Formula; Symmetry; Functional; Calculated onset above band gap [eV]; Onset of direct absorption at 10 per μm [eV]; Direct absorption at 589 nm [per μm]; Efficiency of an ideal solar cell 0.5 μm thick by direct absorption [%]
C6H5IN2O2; P-1; r²SCAN+rVV10 shifted to the HSE06 gap; 0.06; 2.44; 0.00; 13.5
Rb2PdBr4; P4/mmm; r²SCAN+rVV10 shifted to the HSE06 gap; 0.91; 3.84; 0.00; 1.4
TlOsBr6; C2/c; r²SCAN+rVV10 shifted to the HSE06 gap; 0.13; 1.42; 27; 30.1
Cs4Na2BiP; P-6m2; r²SCAN shifted to the HSE06 gap+SOC; 0.46; 1.44; 33; 6.2
NaAg2F3; Pmmn; r²SCAN shifted to the HSE06 gap; 1.27; 4.13; 0.00; 1.4
NiGa2Se4; P-3m1; r²SCAN+rVV10 shifted to the HSE06 gap; 0.40; 2.12; 9.4; 18.9
LiTl2AgTe4; I-4; r²SCAN shifted to the HSE06 gap+SOC; 0.00; 1.46; 36; 16.8
AgCrHfS4; P2; r²SCAN shifted to the HSE06 gap; 0.28; 2.52; 0.00; 16.2